compound & space group & system & functional & remark & result \\
\hline
H2K2S & I4/mmm, No. 139 & - & DSH & - & computed VBM–CBM gap 5.97 eV \\
SeSn2Te & R-3m, No. 166 & - & HSEsol & - & mean atomic volume 28.5 Å^3/atom \\
Cu7P & Fm-3m & - & GFN1-xTB (tight binding) & without LO-TO splitting & highest Γ-point phonon frequency 178 cm^-1 \\
Se4SnTi & P2221, No. 17 & - & DFT-LDA & doubtful: it includes the strain energy of another functional's geometry & heat of formation -0.49 eV/atom \\
elpasolite Cs2CuF6K & - & (111)-plane biaxial strain: -2.4% & HSE12 & without LO-TO splitting & highest Γ-point phonon frequency 517 cm^-1 \\
ZrAgGa2 & P4/mmm & - & PET-OMAD-S (machine-learned potential) & - & C44 61.56 GPa; Poisson's ratio (Hill) 0.304; speed of sound (longitudinal, polycrystalline) 4.542 km s⁻¹; transverse elastic wave velocity in the polycrystal 2.411 km s⁻¹; elastic Debye temperature θ_D 311.4 K \\
Sc2GaAlN4 & P2/m & - & r2SCAN meta-GGA & - & heat of formation -1.47 eV/atom \\
CuLaNiSi & P63mc, No. 186 & - & r2SCAN meta-GGA & - & D_calc 6.641 g/cm3; nearest-neighbor distance averaged over all atoms 2.512 Å; cell parameter a 4.063 Å; c lattice constant 10.12 Å; average La-site bond length (14 nearest neighbors) 3.253 Å \\
Sr2AuCuAs2 & P-6m2 & - & DFT (PBEsol) & - & compression modulus 63 GPa \\
Br5ClHfRb2 & I4mm, No. 107 & - & DFT (PBEsol) & - & average ε_∞ 3.434; directionally averaged long-wavelength refractive index 1.853; birefringence (n_e − n_o) -0.030 \\
CuMn & P4/mmm, No. 123 & - & HISS & - & mean density of states in a window of roughly ±0.4 eV centred on E_F 0.266 states/eV per atom; maximum zone-centre phonon frequency ω_max of the modelled cell 229.6 cm^-1; largest local magnetic moment (spin contribution) 4.550 μB \\
AsCa2Cu2P & P-6m2, No. 187 & -0.8% uniaxial deformation along [1-100] & r2SCAN meta-GGA & without LO-TO splitting & highest Γ-point phonon frequency 278 cm^-1 \\